First-principles data

Formula	Space group	System	Functional	Lowest zone-center optical phonon frequency (negative if imaginary) [cm^-1]
CdY2Ag	P4/mmm	+2.4% biaxial strain in the (001) plane, other dimensions held	MACE-MPA-0 (machine-learned potential)	71.20
Zr2P2S	I4/mmm, tetragonal	-	PET-MAD-S 1.6 (machine-learned potential)	77.04